Ti(CH3)Cl3* + SiH3* → Ti(CH3)Cl2* + SiH3Cl* on Ti5Si3(0001) (Si/Ti termination)
functional: harmonic transition-state theory on r²SCAN+rVV10//rev-vdW-DF2
remark: the same calculation in rev-vdW-DF2 missed its lab check on barriers; run without spin, with rev-vdW-DF2's change with spin added; the program warned about an electronic state; a lower minimum lies just before the saddle; no saddle was found on the path
log10 of the forward rate constant in s⁻¹ (200 °C, per site at unit coverages): 1.8
log10 of the forward rate constant in s⁻¹ (300 °C, per site at unit coverages): 4.0
log10 of the forward rate constant in s⁻¹ (400 °C, per site at unit coverages): 5.6

zinc-blende SiGe (F-43m), Hg on Si's site, an ordered alloy, charge 0, spin 1, about C3v symmetry, nucleus: Ge with 3 Si at 2.36 to 2.39 Å and 1 Hg at 2.59 Å, with the most spin, mean of 3 alike
functional: PBEsol on HSE06 geometries
remark: the ground state is unsure
net spin on the atom (in its Voronoi cell): 0.161 electrons

a-InGaO (In:Ga = 1:2), O atom (bonded to 1 In and 3 Ga; 2.75 Å from the defect) at an O vacancy holding two H (charge +2; as one H on metal and a hydroxyl; the missing O was bonded to 1 In and 2 Ga; nearest metals Ga at 1.9 Å, In at 2.2 Å, Ga at 2.5 Å, Ga at 2.8 Å and Ga at 3.6 Å)
functional: DFT-r2SCAN
remark: not checked against measurements; a learned potential made the glass; without the cell's charged background, about 0.2 eV higher per unit of positive charge; with the core hole its sign may differ
initial-state O 1s binding-energy shift (relative to its element's mean in the defect-free film): 0.52 eV
initial-state O 1s binding-energy shift (relative to the same atom without the defect): -0.05 eV

splitting of adsorbed SiHCl3 into adsorbed SiHCl2 and one chlorine adatom on Si-terminated NbSi2(10-12) with silicon predeposited at an areal density of 13.7 atoms/nm², in-plane cell area 1.53 nm²
functional: harmonic transition-state theory on RPBE//rev-vdW-DF2
remark: the surface itself rearranges; the layer has a lower arrangement that the search missed
log10 of the backward rate constant in s⁻¹ (300 °C, per site at unit coverages): -7.2

diffusion of the pair of substitutional Al and a vacancy on Si sites along the (114)[1-10] symmetric tilt grain boundary in C11b WSi2
functional: RPBE
remark: not checked against measurements
migration barrier (along [1-10]): 1.74 eV
migration barrier (along [22-1]): 2.86 eV
migration barrier in the easiest direction minus the bulk's: 1.12 eV
migration barrier in the easiest direction minus the bulk's, plus the segregation energy: -0.69 eV

non-crystalline In–Ga–Zn oxide with [In]:[Ga]:[Zn] = 5:1:6, O atom (bonded to 2 In and 1 Zn; 3.56 Å from the defect) at interstitial H (charge +1; as a hydroxyl; nearest metals Ga at 2.4 Å, In at 2.6 Å, Zn at 2.9 Å, In at 3.1 Å and In at 3.2 Å)
functional: HSE06 on r²SCAN geometries
remark: such values missed their lab check; a learned potential made the glass
quadrupole coupling C_Q of ¹⁷O: 4.92 MHz

alpha-quartz SiO2 (P3221), vacancy of O next to a vacancy of O, net spin 1 μB at charge +1 and 0 μB at charge 0, in a metastable form at charge 0
functional: DFT-r2SCAN
remark: one charge is never the lowest (negative U); this method missed its lab check
transition level above valence band (+1/0): 4.37 eV
transition level below conduction band (+1/0): 2.24 eV

the gas-phase insertion MoHCp(CO)3 + SiH2 → Mo(SiH3)Cp(CO)3
functional: ωB97X-D3(BJ)
Mo-H distance (broken bond, in the product): 3.36 Å
Mo-H Mayer bond order (broken bond, in the product): 0.02
Mo-Si distance (new bond in the product): 2.54 Å
Mo-Si Mayer bond order (new bond in the product): 0.81
Si-H distance (new bond in the product): 1.49 Å
Si-H Mayer bond order (new bond in the product): 0.93

a-InZnO (In:Zn = 2:1), In atom (bonded to 5 O; 2.97 Å from the defect) at interstitial H (charge -1; as a hydroxyl; nearest metals Zn at 2.4 Å, Zn at 2.7 Å, Zn at 2.7 Å, In at 2.8 Å and In at 2.9 Å)
functional: LAK on r²SCAN geometries
remark: such values missed their lab check, which had only other elements; a learned potential made the glass; it may ionize in a larger cell; metals trap two of the electrons, and in HSE06 such forms are almost never as stable as charge +1; includes a lasting rearrangement of the glass
quadrupole coupling C_Q of ¹¹⁵In: -62 MHz

wurtzite GaN (P63mc), Ca on Ga's site next to interstitial F, charge -2, Cs symmetry, atom: the defect's F, with 2 Ga, 1 Ca and 4 N as neighbours
functional: DFT-r2SCAN
remark: further local modes may be missing
on-site force constant (stiffest axis, with all other atoms held): 17.8 eV/Å²
on-site force constant (middle axis, with all other atoms held): 13.7 eV/Å²
on-site force constant (softest axis, with all other atoms held): 10.6 eV/Å²

Dy2O3 (Ia-3), Rh on Dy's site, on the 8a site with 6 O neighbours at a mean 2.28 Å
functional: r²SCAN with HSE06 band edges
remark: the carriers may be the host's own; a charge may not be stable; a further charge may be stable
highest stable charge: 3 e

4H-silicon carbide, Pt_Si center, 4H polytype, charge -1, spin 3/2, on the hexagonal site of Si, about C3v symmetry, nucleus: C with 4 Si at 1.87 to 1.90 Å, 4.8 Å from the atom with the most spin, mean of 3 alike
functional: PBEsol on HSE06 geometries
isotropic ¹³C hyperfine coupling a: 3.97 MHz
axial ¹³C hyperfine coupling b (A∥ = a + 2b): 0.64 MHz
net spin on the atom (in its Voronoi cell): 0.018 electrons

InAlP2, P-4m2 phase, with 6.25% of P replaced by S (1.4 × 10^21 cm^-3), ordered alloy, periodic dopants in charge state q = 0, undoped lattice parameters from r2SCAN, w/o SOC
functional: TASK on r²SCAN geometries
remark: not checked against measurements
shift of the valence band edge on doping (aligned at the host's cores): -0.114 eV
spectral weight kept by the valence band edge: 94 %
share of the valence band edge on S: 1.8 %
shift of the conduction band edge on doping (aligned at the host's cores): -0.107 eV
spectral weight kept by the conduction band edge: 91 %
share of the conduction band edge on S: 4.5 %

vanadium disilicide (VSi2) (P6222, No. 180), free-standing 1.13 nm thick (10-10) film, 17 atomic planes, both surfaces truncated at the Si plane 0.64 Å above the next Si plane, current in the [1-210] direction at 300 K
functional: PBEsol on rescaled r²SCAN geometries
remark: not checked against measurements; functionals differ widely on its moments
ballistic conductance per width (Fermi level shifted by -0.2 eV): 4.67 G₀/nm
ballistic conductance per width (Fermi level shifted by -0.1 eV): 4.18 G₀/nm
ballistic conductance per width (Fermi level shifted by +0.1 eV): 4.15 G₀/nm
ballistic conductance per width (Fermi level shifted by +0.2 eV): 4.80 G₀/nm

BN (F-43m), recoiling B atom, bonded to 4 N, 184-atom cell at 0 K, kicked along [-1 0.15 0.55], 46° from pointing at a bonded neighbour, on a line that passes 0.7 Å from the N atom 2.9 Å ahead, one trajectory after a recoil of 97.2 eV
functional: r²SCAN molecular dynamics
number of vacant B sites left: 0.00
number of vacant N sites left: 1
number of atoms left out of place (interstitial, shifted or on another element's site): 2
number of atoms that took a like atom's site: 2
final distance of the struck atom from its site: 2.5 Å

pre-reactive complex for gas-phase ligand exchange between Al(C2H5)3 and SiCl(CH3)3 to form Al(C2H5)2Cl and Si(CH2CH3)(CH3)3, singlet spin state
functional: ωB97X-D3(BJ)
Al-C distance (bond that the reaction breaks): 1.97 Å
Al-C Mayer bond order (bond that the reaction breaks): 1.01
Si-Cl distance (bond that the reaction breaks): 2.12 Å
Si-Cl Mayer bond order (bond that the reaction breaks): 0.91
Al-Cl distance (bond that the reaction forms): 2.56 Å
Al-Cl Mayer bond order (bond that the reaction forms): 0.31

a single Zr adatom on Rh(100)
functional: r²SCAN+rVV10
remark: the program warned about an electronic state
distance to the nearest Rh atom (at the easiest hop's saddle): 2.29 Å
height above the clean surface's outermost atom (at the easiest hop's saddle): 1.81 Å
Bader charge (at the easiest hop's saddle): 1.33 e
magnitude of its Hirshfeld spin moment (at the easiest hop's saddle): 0.00 μB

hydroxyl-terminated alpha-Al2O3(1-102) with 4.1 terminal and 4.1 bridging OH groups per square nanometer, surface Al atom (bonded to 6 O; 1.6 Å below the adsorbate-free surface's top heavy atom) beside reacted HF (split into F (on Al) and H (on O)), coverage 0.82 × 10¹⁴ cm⁻²
functional: HSE06 ΔSCF on r²SCAN+rVV10 geometries
remark: its lab check passed, but had no case like this; other products may be lower
core-level Al 2p3/2 binding-energy shift (relative to the substrate's own line): 0.27 eV

Si3H8 adsorbed on Si-terminated C54-TiSi2(111) precovered with 3.9 (Cp) per nm², 1.82 nm² cell
functional: optB88-vdW//rev-vdW-DF2
remark: the same calculation in rev-vdW-DF2 missed its lab check on clean surfaces; it may split as it lands; the layer has a lower arrangement that the search missed
adsorption energy (negative if bound): -0.63 eV

wz-Al0.75Sc0.25N with Hf and compensating vacancies on 6.25% and 2.08% of the cation lattice sites, respectively, (0001) thin film, in-plane biaxial strain +1%, one Al32Sc12Hf3N48 quasirandom supercell, homogeneous ferroelectric switching along the path through the planar h-BN-like configuration
functional: DFT (LDA)
remark: not checked against measurements
switching barrier: 102.6 meV per formula unit
energy of the reversed state relative to the start, with the dopants left in place: 8.7 meV per formula unit
spontaneous polarization (half the charge switched along c): 91.0 μC/cm²

gas-phase dissociative ionization e⁻ + WCl5(NHtBu) → WCl5⁺ + NHtBu + 2 e⁻
functional: r²SCAN-D4//ωB97X-D3(BJ)
remark: not checked against measurements
thermochemical threshold energy at 0 K: 10.58 eV

the reaction CH2CHC* → CHCHC* + H* on Al/Cu-terminated θ-CuAl2(101)
functional: RPBE//rev-vdW-DF2
remark: not checked against measurements
reaction energy (each species adsorbed separately): 0.26 eV

bixbyite indium(III) oxide (Ia-3, No. 206), N_O center, q = -1, defect density 1×10²⁰ cm⁻³, without phonon-carrier scattering
functional: PBEsol (partly with r²SCAN force constants) + T-matrix and Boltzmann transport
remark: the same calculation in r2SCAN missed its lab check on dopants that give free carriers; the defect's scattering is probably a little low
mean phonon-defect scattering rate from the force-constant change alone (0.5 THz): 0.0036 ns⁻¹
mean phonon-defect scattering rate from the force-constant change alone (1 THz): 0.057 ns⁻¹
mean phonon-defect scattering rate from the force-constant change alone (1.5 THz): 0.30 ns⁻¹
mean phonon-defect scattering rate from the force-constant change alone (2 THz): 1.1 ns⁻¹
mean phonon-defect scattering rate from the force-constant change alone (3 THz): 6.3 ns⁻¹
mean phonon-defect scattering rate from the force-constant change alone (4 THz): 11 ns⁻¹

interstitial Rh in amorphous GeO2, charge q = 0, average of all cells
functional: HSE06 on r²SCAN geometries
remark: not checked against measurements; a learned potential made the glass
barrier to migrate 10 Å from its lowest site: 1.75 eV

Si2CN4 (Aea2), interstitial Cu, in the growth that favours it most, with chemical potentials relative to the elements of 0 eV for Cu
functional: r²SCAN with HSE06 band edges
remark: a lower state may be missing; not checked against measurements
formation energy with Fermi level at valence band top (charge +2): -1.16 eV
formation energy with Fermi level at valence band top (charge +1): -0.65 eV
formation energy with Fermi level at valence band top (charge 0): 3.25 eV
formation energy with Fermi level at valence band top (charge -1): 6.61 eV
formation energy with Fermi level at valence band top (charge -2): 11.34 eV
formation energy with Fermi level in mid gap: 2.23 eV

bare GaAs(110), surface Ga atom (bonded to 3 As, and to N of the adsorbate; 0.1 Å below the adsorbate-free surface's top heavy atom; one of 2 alike) beside the adsorbed product of the step Ti(NMe2)4 → Ti(NMe2)3* + NMe2*, coverage 0.74 per nm²
functional: r²SCAN on r²SCAN+rVV10 geometries
remark: the product may have lower forms
Bader charge of Ga (ground state): 1.02 e
Bader charge of Ga (with the core hole, counting its charge): 1.02 e
range of the initial-state Ga 2p3/2 shifts over the like atoms (highest less lowest): 0.33 eV

diamond cubic silicon (Fd-3m, No. 227), Tc_Si center, spin-polarized, total moment 1 μB at charge state 0 and 0 μB at charge state -1
functional: r²SCAN + one-dimensional multiphonon theory with HSE06 coupling
remark: other routes probably dominate; depends on where the coupling is taken; such values missed their lab check badly, and real capture can be far faster
direct multiphonon capture cross-section at 300 K (electron capture at charge 0): 3.9e-23 cm²

regular O atom (as a self-trapping site) near the interface of amorphous Al2O3 on amorphous InGa3Zn2O8, 0.1 Å from interface 1 in a-InGa3Zn2O8, coordinated by 1 Al and 1 Ga
functional: DFT-HSE06
remark: one site in one model; shallow levels aren't counted
stable charge across the gap of amorphous InGa3Zn2O8: 0.00 e

a-GaZnO (Ga:Zn = 2:1), Ga atom (neighbours O at 1.82, 1.84, 1.86 and 1.90 Å; nearest metal Ga at 3.02 Å; 2.58 Å from the defect) at interstitial H (charge +1; as a hydroxyl; nearest metals Ga at 2.4 Å, Zn at 2.5 Å, Ga at 2.5 Å, Ga at 2.6 Å and Zn at 3.3 Å)
functional: LAK on r²SCAN geometries
remark: such values missed their lab check; a learned potential made the glass
quadrupole coupling C_Q of ⁷¹Ga: 20.9 MHz
field-gradient asymmetry η: 0.68

atomistic model 2 of SiO2 on the (001) surface of silicon, O atom (bonded to 2 Si at 1.61 Å with an angle of 128°; 2.3 Å from the defect's centre; 0.1 Å into the amorphous SiO2 from the interface) at a regular Si-Si bond with added Cl (charge 0; spin moment 1 μB; 1.0 Å into the Si from the interface) in a stack
functional: HSE06 ΔSCF
remark: atoms' shifts narrowly missed their lab check; one small model of the interface; the mean of any spin-split line; the named bond stays whole, and another breaks
core-level O 1s binding-energy shift (relative to the same atom without the defect): 0.22 eV

the aqueous cleavage of the Zr-O bond of ZrF3-OSi(OH)3 (a cluster model of a silicate of Zr) by HF with H3O⁺, 3 further explicit waters, etchant at 1 mol/L, its parts already together, a path on which the metal first binds the new group
functional: r²SCAN-D4/SMD//B3LYP-D4
remark: this method missed its lab check; includes the metal's uptake of water; the metal may hold too few waters; forms with a further bridge, which can be much lower, were left out
Gibbs energy of the fourth transition state relative to the separated reactants (Zr-O breaks, 25 °C): -49.3 kJ/mol
Gibbs energy of the product complex relative to the separated reactants (25 °C): -68.5 kJ/mol

diffusion of the interstitial O along the coincidence interface of RuAl(110) with O-terminated α-quartz SiO2(0001), 10:6 supercell match, relative rotation 0°, with the strain (1.1% and -1%) applied to SiO2
functional: RPBE
remark: the same calculation in r2SCAN missed its lab check; an idealized interface; not relaxed in its magnetic state; the interface was relaxed in a higher electronic state
segregation energy from the same defect in bulk RuAl (negative if bound): -3.16 eV